Calculated properties

Formula & Symmetry & Case & Method & Result \\
\hline
scheelite-type BaWO₄ & - & - & HSE & calculated smallest direct gap 6.382 eV \\
Ga₂NP & P3m1, trigonal & - & CAM-B3LYP & calculated smallest direct gap 2.450 eV \\
Mg₅SSeTe₃ & R3m, rhombohedral & under uniaxial strain of -0.8% in the [0001] direction & SCAN & calculated smallest direct gap 2.263 eV \\
AgIn₂PSe₂ & I-4m2, tetragonal & ε_biax = +1% in the (001) plane, all other strains zero & CAM-B3LYP & calculated smallest direct gap 3.357 eV \\
In₄AlPAs₄ & Imm2, orthorhombic & under uniaxial strain of +3% in the [100] direction & HSE & calculated smallest direct gap 0.816 eV; energy relative to the unstrained cell 6.432 meV/atom; uniaxial stress, positive in tension 2.548 GPa \\
MgAg2SnS4 & P-42m & - & r²SCAN0 & calculated smallest direct gap 2.626 eV \\
Mg₂Zn₃Se₄Te & Imm2, orthorhombic & external pressure of 8 GPa & HSE & calculated smallest direct gap 2.728 eV \\
Ca₃SnSe₄ & P4/mmm, tetragonal & external pressure of 2 GPa & HISS & calculated smallest direct gap 0.662 eV \\